Calculations on monoclinic BiZrO₄ [P2/c, monoclinic] with DFT (r2SCAN) yield a shear modulus of 54 GPa and a Young's modulus of elasticity of 144 GPa.

Calculations on cubic ZrNi₄Pt [F-43m, cubic] with DFT (r2SCAN) yield a magnetization M of 0.22 Bohr magnetons per atom.

With hybrid DFT (HSE06), we obtain for Sn2Te5 [R-3m] a theoretical band gap of 0.00 eV.

Calculations on tetragonal In₂GeTe [I-42d, tetragonal] with G0W0@r2SCAN, with spin-orbit coupling where it matters, averaged at 300 K, over all directions yield an average electron effective mass m_e* from G0W0 of 0.03 m_0.

Calculations on Ni5Ge [Cmme] with DFT (r2SCAN) yield a formation energy of -0.12 eV per atom.

Calculations on the monoclinic Pb₂WO₅ (11-1) surface [C2/m, monoclinic] with DFT (r2SCAN) yield a valence band maximum below the vacuum level of 5.73 eV.

With DFT (r2SCAN), we obtain for the rhombohedral Sc₅Se₄S (10-11) surface [R-3m, rhombohedral] a γ_surf of 0.87 J/m².

With r2SCAN+rVV10, we obtain for Li2TiTeO6 [Pnn2] a bulk elastic modulus of 115 GPa.

With r2SCAN+U, we obtain for the cubic Ba₂NiUO₆ (110) surface [Fm-3m, cubic] a valence band maximum below the vacuum level of 5.40 eV.

With r2SCANh, we obtain for trigonal Sr₄Ta₂O₉ [P-3c1, trigonal] (remark: without LO-TO splitting) a highest phonon wavenumber at q = 0 (without LO–TO splitting) of 770 1/cm.

Calculations on the tetragonal Mg₇Au₂In (111) surface [P4/mmm, tetragonal] with r2SCAN+rVV10 yield an E_vac − E_F of 4.01 eV.

With Boltzmann transport at a constant relaxation time (r2SCAN's bands fitted to HSE06's, with spin-orbit coupling), we obtain for orthorhombic SrCuScTe₃ [Cmcm, orthorhombic] (temperature: 600, bands: hse06, doping: 19) a Seebeck coefficient at 600 K and an electron concentration of 10¹⁹ cm⁻³ in the constant relaxation time approximation of -330 μV/K, an electron conductivity effective mass at 600 K and a carrier concentration of 10¹⁹ cm⁻³ of 0.57 m_0, a N_v*K* for 10¹⁹ electrons/cm³ at T = 600 K of 1.2, a power factor S²σ at optimal electron doping at 600 K for a relaxation time of 10 fs of 11.1 μW/(cm K²), an n-type PF_max (best axis, 600 K, τ = 10 fs) of 27.1 μW/(cm K²) and an n-type PF_best/PF_worst at 600 K and the optimal doping for the best axis of 9.5.

With a calculation of effective masses (r2SCAN on HSE06's structure, without spin-orbit coupling), we obtain for hexagonal Al₄SiC₄ an energy separation between the highest and second-highest valence bands at the VBM k-point of 0.00 eV.

Calculations on rhombohedral ZnAlSbTe [R3m, rhombohedral] (temperature: 300) with HSE06+D3 yield a lattice thermal cond. κ_latt ∥ c (T = 300 K, HSE06, Boltzmann eq.) of 16.91 W/(m·K).

With DFT (PBEsol), we obtain for monoclinic NbCo₂B [P2₁/c, monoclinic] (wavelength: 920, thickness: 10) a b* value of -1, a C* value in CIELAB colour space of 1, a total solar absorptance of a smooth, flat surface of 41 %, a luminous transmittance in daylight (10 nm film) of 15 %, a width of the energy window where the principal components of Re ε differ in sign of 0.00 eV and a ΔR between polarizations at 920 nm of 6 points.

With anisotropic Eliashberg theory in r2SCAN, we obtain for hexagonal SrErCd₄ [P6/mmm, hexagonal] a superconducting transition temperature from anisotropic Eliashberg theory with the r2SCAN functional of 0.0 K.